DFT results

Formula & Symmetry & Case & Theory & Result \\
\hline
nickel platinum bismuth oxide NiPtBi$_2$O$_8$ & P2/m & $\mathrm{Zr_{Bi}}$ defect, 1/4 substitution & hybrid DFT (HSE06) & density of states within about 0.4 eV of the Fermi energy 0.094 states/eV per atom; spin polarisation of the electronic states near the Fermi level 63.00 %; M$_{tot}$ per cell 3 Bohr magnetons; largest on-site spin moment 1.453 Bohr magnetons \\
chromium boride Cr$_2$B & I4/mcm & $\mathrm{O_{B}}$ defect, doped with 12.5% oxygen & DFT-PBEsol & density of states within about 0.4 eV of the Fermi energy 0.869 states/eV per atom \\
fcc Pt & - & $\mathrm{Nb_{Pt}}$ defect, doped with 6.25% niobium & DFT-PBEsol & density of states within about 0.4 eV of the Fermi energy 1.166 states/eV per atom \\
intermetallic Pd$_9$AuSn$_2$ & P4/mmm & $\mathrm{V_{Pd}}^{×}$ defect (site 2 of 4), 24-atom supercell & mTASK & density of states within about 0.4 eV of the Fermi energy 0.681 states/eV per atom \\
intermetallic Mg$_4$Pd$_5$Bi$_4$ & R3m & $\mathrm{Mg_{i}}^{×}$ defect, 52-atom supercell & DFT-PBEsol & density of states within about 0.4 eV of the Fermi energy 0.336 states/eV per atom \\
Hf$_4$BN$_3$ & Pm$\bar{3}$m & $\mathrm{V_{Hf}}^{×}$ defect (next to 6 N), 32-atom supercell & optPBE-vdW & density of states within about 0.4 eV of the Fermi energy 0.216 states/eV per atom \\
intermetallic Ti$_4$AgAl$_5$ & P4/mmm & $\mathrm{V_{Ti}}^{×}$ defect (site 2 of 2), 40-atom supercell & DFT (r2SCAN) & density of states within about 0.4 eV of the Fermi energy 0.625 states/eV per atom \\
intermetallic LaPt$_3$Sn & P2 & $\mathrm{Ga_{Sn}}$ defect, 1/6 substitution & hybrid DFT (HSE06) & density of states within about 0.4 eV of the Fermi energy 0.345 states/eV per atom \\
TaMo$_2$S$_3$Se$_3$ & Cm & $\mathrm{Ta_{Mo}}^{×}$ defect (next to 1 S and 5 Se), 27-atom supercell & r2SCAN+D3(BJ) & density of states within about 0.4 eV of the Fermi energy 0.403 states/eV per atom \\
ordered In$_{1.5}$Ga$_{1.5}$S$_4$ & Imm2 & $\mathrm{V_{Ga}}^{×}$ defect (6-fold site), 28-atom supercell & hybrid DFT (HSE06) & density of states within about 0.4 eV of the Fermi energy 0.080 states/eV per atom \\
fluorite-type PtAl$_2$ & - & - & AM05 & density of states within about 0.4 eV of the Fermi energy 0.387 states/eV per atom \\
intermetallic Zr$_3$Ir & C2 & $\mathrm{Cu_{Ir}}$ defect, 1/8 substitution & r2SCAN+rVV10 & density of states within about 0.4 eV of the Fermi energy 1.082 states/eV per atom \\